First-principles data

According to rev-vdW-DF2, the reaction Hf(N(CH3)2)* → Hf* + N(CH3)2* on Si-terminated HfSi(210) (axes b < c < a) (remark: this method puts whole depositions too far uphill) has a reaction energy E_rxn, non-interacting separate adsorbates of 1.07 eV. At the PBE0-D3(BJ)//ωB97X-D3(BJ) level, the gas-phase dissociative electron attachment e⁻ + FeOF2 → FeF2⁻ + O (remark: not checked against measurements; the double hybrid and the other functionals disagree) shows an E_th (thermochemical, 0 K) of 0.75 eV. According to DFT-r2SCAN, a Zn atom (bonded to 5 O; 3.78 Å from the defect) at interstitial H (charge -1; as H on metal; nearest metals In at 1.8 Å, In at 2.0 Å, Ga at 3.0 Å, Ga at 3.0 Å and In at 3.1 Å) in am-InGaZnO4 (remark: not checked against measurements; a learned potential made the glass; usually not the lowest form at this charge; includes a lasting rearrangement of the glass; without the cell's charged background, about 0.2 eV higher per unit of positive charge; with the core hole its sign may differ) has an initial-state Zn 1s core-level shift (CLS) from the mean Zn binding energy in the defect-free film of 0.23 eV and a defect-induced initial-state shift in the Zn 1s binding energy of the same atom of 0.26 eV. According to ωB97M-V//ωB97X-D3(BJ), gaseous W(NtBu)(NMe2) (name: (tert-butylimido)(dimethylamido)tungsten) (remark: a ground state's spin is unsure) has a W 6s character of the added electron's orbital in the geometry-optimised anion of 59 %, a W 5d character of the added electron's orbital in the geometry-optimised anion of 32 %, a residual weight of the relaxed anion's extra-electron orbital after projecting out the occupied free-atom shells of 5 % and a r.m.s. radius of the attached electron's orbital in the geometry-optimised anion of 2.1 Å. According to r2SCAN ΔSCF on r2SCAN+rVV10 geometries, a surface Ru atom (bonded to 9 Ru, and to Cl of the adsorbate; level with the adsorbate-free surface's top heavy atom; one of 6 alike) beside reacted InCl3 (split into ClIn (on Ru) and 2 × Cl (on Ru)) on uncovered (0001) face of ruthenium (0.99 nm⁻² coverage) (remark: its lab check passed, but had no case like this; other products may be lower) has an E_B(Ru 3d5/2) (E_F = 0, calibrated to one experimental line) of 279.73 eV, a Ru 3d5/2 CLS relative to the substrate component of -0.27 eV, a ΔBE_initial(Ru 3d5/2) vs. substrate peak of -0.21 eV and a final-state (screening) contribution to the Ru 3d5/2 binding energy shift from the substrate line of -0.06 eV. At the rev-vdW-DF2 level, the band of the antisymmetric Si-O stretch of O bonded to two Si (one mode per cell) at the reacting site after the step O-H* + Si(nPr)(OMe)3 → O-Si(nPr)(OMe)2* + MeOH on SiO2(101) (α-cristobalite, 4.9 single silanols/nm²) (cell covering 1.6 square nanometres) (remark: the product may have lower forms) shows an average interatomic distance in the bonds that stretch of 1.629 Å. At the rev-vdW-DF2 level, Se substitutional at the Mo site of freestanding single-layer 2H-MoSe2 (remark: an unsure charge correction; such values missed their lab check) shows a charge-state transition level (2−/−) referenced to the VBM of 2.02 eV, a charge-state transition level (2−/−) under the CBM of -0.52 eV and a (-1/-2) charge transition level relative to the vacuum level of -3.52 eV. According to PBEsol ΔSCF on r2SCAN+rVV10 geometries, a Cl atom (in Cl3Hf; bonded to Hf; one of 2 alike) of the adsorbed product of the step HfCl4 → HfCl3* + Cl* on uncovered (111) face of iridium (0.98 nm⁻² coverage) (remark: not checked against measurements; the product may have lower forms) has a Cl 2p3/2 binding energy shift relative to Cl bonded to Hf in gas-phase HfCl4 (work function of the adsorbate-free surface added) of -2.29 eV. At the r2SCAN+rVV10 level, the reaction SiH3Cl(g) → SiH2Cl* + H* (dissociative adsorption; SiH2Cl goes to the Si rest atom and H to the Si adatom) at an adatom and the nearest rest atom (bare Si and bare Si) on clean Si(111)-2×2 with adatoms (calculated in a cell of 1.54 square nanometers) shows a length of the new Si-Si bond in the product of 2.34 Å and a d(H–Si) of the new bond in the product of 1.50 Å. At the r2SCAN ΔSCF on HSE06 geometries level, an O atom (bonded to 1 Si at 1.61 Å and 2 Hf at 2.26 to 2.29 Å; 4.7 Å from the defect's centre; 0.2 Å into the monoclinic HfO2 from the interface) at an O vacancy with 2 La in place of 2 Hf beside it (charge 0; 0.9 Å into the monoclinic HfO2 from the interface) in a stack of monoclinic HfO2(001) film on an amorphous SiO2 substrate (remark: atoms' shifts narrowly missed their lab check; one small model of the interface; includes a wider rearrangement of the stack) shows an O 1s core-level shift relative to the mean binding energy inside the defect-free monoclinic HfO2 of 0.64 eV. At the DFT-PBEsol level, polar orthorhombic (Pca21) Hf0.5Zr0.5O2 with La on 6.25% of the cation sites and Ta on 6.25% of the cation sites (stress-free, one quasi-random Hf14Zr14La2Ta2O64 cell, single domain, axis 1 the long one and 3 along the polarization as counted from fluorite) (remark: not checked against measurements) shows a piezoelectric strain constant d33 of -2.9 pm/V, a piezoelectric strain constant d31 of -3.4 pm/V, a piezoelectric strain constant d32 of -1.8 pm/V, a piezoelectric strain constant d15 of -3.1 pm/V, a piezoelectric strain constant d24 of 9.4 pm/V and an effective d33,f of a film clamped by its substrate, along c of -4.59 pm/V. According to harmonic transition-state theory on optB88-vdW//rev-vdW-DF2, CH2CH* → CH2C* + H* on the Al-terminated Al3Ti(110) surface (remark: the same calculation in rev-vdW-DF2 missed its lab check on barriers) has a log10 of the forward rate constant in s⁻¹ at 200 °C of 9.9, a log10 of the forward rate constant in s⁻¹ at 300 °C of 10.5, a log10 of the forward rate constant in s⁻¹ at 400 °C of 11.0 and a log10 of the reverse rate constant in s⁻¹ at 300 °C, per site at unit coverages of 9.5. According to DFT-PBEsol, Pca2₁ Hf0.5Zr0.5O2 with 6.25% Ga on cation sites, compensated by vacancies on 1.56% of O sites (Hf15Zr15Ga2O63 SQS (one configuration), (001) film, in-plane strain +2% biaxial, single domain, long axis labelled 1, polarization axis labelled 3 with its sense taken from the fluorite parent) (remark: not checked against measurements) has an elastic constant C44 of 69 GPa, an elastic constant C55 of 45 GPa and an elastic constant C66 of 80 GPa. At the transition-state theory on ωB97M-V//r2SCAN+rVV10 level, the reaction EtOH → OEt* + H* (by O-H scission; EtOH = ethanol) on amorphous HfO2 with 6.7×10¹⁴ OH/cm² (1.19 nm² supercell, gas pressure 10 Pa) (remark: r2SCAN+rVV10 missed its lab check on sticking probabilities; one patch of a glass that a learned potential made; with estimated vibrations) shows a common logarithm of the forward reaction rate coefficient (per second, from the adsorbed state) at 250 °C of 7.7. According to PBEsol + a Boltzmann size-effect model, tetragonal HfNi2Si2 (space group I4/mmm) (orientation-averaged, single crystal, diffuse surface scattering (p = 0)) (remark: not checked against measurements; its bulk resistivity comes from a calculation that missed its lab check) has a ρ_film (5 nm, 295 K) of 22.9 μΩ·cm, a ρ_film (10 nm, 295 K) of 17.9 μΩ·cm, a ρ_film (20 nm, 295 K) of 15.3 μΩ·cm and a ρ_film (50 nm, 295 K) of 13.7 μΩ·cm. According to DFT-r2SCAN, a •N=Si2 center near the Si3N4 interface with polar Al0.25Ga0.75N surfaces (3.4 Å from the N-face Al0.25Ga0.75N (000-1) interface (interface 2) into the amorphous Si3N4) (remark: one site in one model; shallow levels aren't counted) has a lowest-energy charge state with the Fermi level at the Al0.25Ga0.75N valence band edge of 0.00 e and a stable charge state at the CBM of Al0.25Ga0.75N of -1 e. According to HSE06 on r2SCAN geometries, an O atom (bonded to 2 In and 2 Zn; 2.59 Å from the defect) at interstitial H (charge -1; as H on metal; nearest metals In at 1.8 Å, In at 2.1 Å, Zn at 2.3 Å, In at 3.2 Å and In at 3.3 Å) in amorphous multicomponent oxide with In, Ga and Zn cations in a mole ratio of 5:1:3 (remark: such values missed their lab check; a learned potential made the glass; usually not the lowest form at this charge; includes a lasting rearrangement of the glass; the sign means little, as η is near 1) has a ¹⁷O QCC (C_Q) of -1.43 MHz. At the LAK on r2SCAN geometries level, an In atom (bonded to 5 O at 2.01 to 2.23 Å) in amorphous In-Ga-Zn oxide (In:Ga:Zn = 10:1:1) (defect-free, quenched sample 2) (remark: such values missed their lab check, which had only other elements; a learned potential made the glass) shows a C_Q (e²qQ/h) of ¹¹⁵In of 338 MHz. At the DFT-HSE06 level, Ru_Al in sapphire (aluminum oxide) (lowest-energy structure taken separately for each charge) (remark: not checked against measurements) shows a V_rel (q = +1, E_F = VBM) of 5.9 Å^3 and a relaxation volume for q = +1, E_F at the CBM of 14.2 Å^3. At the r2SCAN + SOC level, Zr3Te (space group I-4) (r2SCAN structure) shows a specific Sharvin conductance, (001) plane of 0.148 ×10¹⁵ S/m², a specific Sharvin conductance, (100) plane of 0.179 ×10¹⁵ S/m², a specific Sharvin conductance, (110) plane of 0.184 ×10¹⁵ S/m², a specific Sharvin conductance, (101) plane of 0.160 ×10¹⁵ S/m² and a specific Sharvin conductance, (111) plane of 0.167 ×10¹⁵ S/m². At the DD-PBE0 level, N on O's site in amorphous In-Zn oxide (In:Zn = 1:5) (at an O site originally bonded to Zn at 1.94 Å, Zn at 1.96 Å, Zn at 1.96 Å, Zn at 2.03 Å, Fermi level at the conduction band minimum, against ½N2 and ½O2) (remark: a learned potential made the glass; not checked against measurements, and a related check on crystals missed; one site in one model) shows an E_form, charge state +1 of 6.04 eV and an E_form, charge state -1 of 3.80 eV. At the r2SCAN+rVV10 level, a neutral Ge atom on Al's site in pristine (11-20) facet of AlN (calculated in a cell of 1.07 square nanometers) (remark: its k-points omit Γ, so the gap may be too wide; the reference has a trapped carrier, so it depends on that one's depth) shows a computed gap of the thin slab with its surface states (with Ge in the third atomic layer) of 0.96 eV and a computed gap of the thin slab with its surface states (with Ge in the fourth atomic layer) of 0.76 eV. According to HSE06//r2SCAN+rVV10, AlN(10-10), with one F on each top Al and one H on each top N, after adsorbing 1.1 HF per nm² (simulation cell with a 0.93 nm² cross-section parallel to the surface) has a modification-induced vacuum level shift, measured against the potential deep inside the slab of 0.03 eV. At the r2SCAN+rVV10 level, Hf(NMe2)4 adsorbed on bare TiN(111), ending in Ti (coverage 0.68 per nm², reacted: split into HfC8H23N4 (on Ti) and H (on Ti), 2 C-H bonds opened and 1 Hf-H bond formed) (remark: this method missed its lab check; the slab's magnetism is unchecked; the slab's magnetism is probably much exaggerated; other products may be lower) shows an energy of reactive adsorption from the gas phase, negative for exothermic adsorption of -6.86 eV. According to HSE06 on r2SCAN geometries, a Ga atom (neighbours O at 1.80, 1.83, 1.88 and 1.90 Å; nearest metal Ga at 3.06 Å; 4.47 Å from the defect) at an O vacancy (charge +1; the missing O was bonded to 3 Ga; nearest metals Ga at 1.7 Å, Ga at 1.7 Å, Ga at 1.9 Å, Ga at 3.2 Å and Zn at 3.3 Å) in amorphous Ga-Zn oxide (Ga:Zn = 5:1) (remark: a learned potential made the glass; this form is never the stable one in HSE06) has a s-like net spin within the atom's PAW radius of 0.009 electrons, a l = 1 projected spin population in the atom's PAW augmentation sphere of 0.011 electrons and an on-site d spin population (PAW sphere) of 0.002 electrons. According to RPBE, Co(0001) with 25% of its top-layer atoms replaced by Cr (remark: the added element's arrangement is assumed) has a work function of 4.63 eV. According to r2SCAN ΔSCF on r2SCAN+rVV10 geometries, an O atom (in CO; bonded to C, and to Ta of the surface) of reacted CO (turned into CNO (with N from the slab, on Ta)) on distorted form of the adsorbate-free c-TaN(100) surface (0.65 nm⁻² coverage) (remark: its lab check passed, but had no case like this; the thin slab distorts; the surface is metastable, as it has a lower form; includes a rearrangement of the slab; the slab is probably too thin, so it may be 0.4 eV off; other products may be lower) has an E_B(O 1s) (E_F = 0, calibrated to one experimental line) of 533.71 eV. At the PBE0-D3(BJ)/SMD//B3LYP-D4 level, HF-induced Si–H bond breaking in the SiGe model cluster SiH(GeH3)2–H in water (explicit solvation by 3 further H2O, 1 mol dm⁻³ etchant, by an associative mechanism) (remark: this method missed its lab check; the change with temperature is unreliable) shows a per-bond log10 TST rate (rate in s⁻¹) for 1 M etchant at T = 80 °C of -0.2. According to DFT-r2SCAN, Cu at the Σ7 (321)[-111] symmetric tilt grain boundary in fcc Al (substituting for Al 0.5 Å from the boundary plane, one solute atom per 1.19 nm²) (remark: this method missed its lab check) has an E_seg relative to a substitutional site in bulk Al (negative if bound) of -0.45 eV. According to r2SCAN+rVV10, Mo(CO)6 adsorbed on a full inhibitor layer of butyl(dimethylamino)dimethylsilane (bound by SiMe2(nBu)(NMe2) → SiC8H20N* + ½ H2; 2.0 per nm²), less one molecule per cell, on clean (110) facet of W (cell footprint 1.48 nm²) (remark: its electronic state is in doubt) has a shortest distance from the molecule's O to the surface's W of 3.64 Å, a z(Mo, precursor) − z(top heavy atom, undisturbed layer) of 1.4 Å and an adsorbate net charge from Bader analysis of -0.05 e. According to rev-vdW-DF2//r2SCAN+rVV10, a neutral Y atom on Ga's site in unpassivated clean GaN(10-10) surface (cell cross-section 1.32 nm² parallel to the surface) (remark: r2SCAN+rVV10 missed its lab check) has a total-energy difference E_surface layer − E_6th layer of -1.51 eV, a segregation energy, 6th atomic layer → 2nd atomic layer (negative = favourable) of -0.25 eV, a segregation energy from the sixth atomic layer to the third atomic layer, negative if favourable of -0.35 eV and a segregation energy to the 4th atomic layer from the 6th (negative = energetically favored) of -0.02 eV. At the r2SCAN+rVV10 level, the reaction Si-C + H2S → Si-SH + H-C of one molecule with one Si-C bond in amorphous SiCN:H dielectric whose H atomic fraction is 39% (represented by Si36N22C28H54) (3-bond average, typical sites) (remark: barely checked against measurements; the glass is a bond-switching model; probably about 0.2 eV too low, to judge by coupled cluster on molecules; many such bonds gave no path) shows a ΔE‡ (relative to the separated gas molecule and glass) of 2.61 eV and a transition-state energy above the molecule's lowest state beside the bond of 2.15 eV.